First-principles data

[HSE06 on r2SCAN geometries] amorphous Ga-Zn-O with Ga:Zn = 1:2, Ga atom (neighbours O at 1.79, 1.80, 1.85 and 1.87 Å; nearest metal Zn at 3.21 Å; 2.52 Å from the defect) at interstitial H (charge +1; as a hydroxyl; nearest metals Zn at 2.5 Å, Ga at 2.5 Å, Zn at 2.6 Å, Zn at 2.9 Å and Zn at 3.1 Å) (remark: such values missed their lab check; a learned potential made the glass): nuclear quadrupole coupling constant C_Q of ⁷¹Ga = -12.2 MHz, quadrupolar asymmetry parameter ηQ = 0.89
[LAK on r2SCAN geometries] low-density a-InGaZnO4 (ρ = 4.75 g/cm³), Ga atom (bonded to 4 O; 3.23 Å from the defect) at an O vacancy holding one H (charge -1; as H on metal; the missing O was bonded to 2 In, 1 Ga and 1 Zn; nearest metals In at 1.7 Å, Ga at 2.0 Å, In at 2.4 Å, Zn at 2.7 Å and Zn at 3.4 Å) (remark: such values missed their lab check; a learned potential made the glass; it may ionize in a larger cell; metals trap two of the electrons, and in HSE06 such forms are almost never as stable as charge +1): nuclear quadrupole coupling constant C_Q of ⁷¹Ga = -19.2 MHz
[r2SCAN with semicore states] amorphous In-Ga-O with In:Ga = 3:1, Ga atom (bonded to 4 O at 1.83 to 1.92 Å), melt-quench model no. 6, without defects (remark: such values missed their lab check; a learned potential made the glass): nuclear quadrupole coupling constant C_Q of ⁷¹Ga = 16.4 MHz
[r²SCAN] amorphous Ga-Zn oxide (Ga:Zn = 2:1), Ga atom (bonded to 4 O; to 5 O without the defect; 3.65 Å from the defect) at interstitial H (charge -1; as H on metal; nearest metals Ga at 1.6 Å, Ga at 2.7 Å, Zn at 3.0 Å, Zn at 3.0 Å and Ga at 3.1 Å) (remark: such values missed their lab check; a learned potential made the glass; usually not the lowest form at this charge): nuclear quadrupole coupling constant C_Q of ⁷¹Ga = -8.9 MHz, quadrupolar asymmetry parameter ηQ = 0.24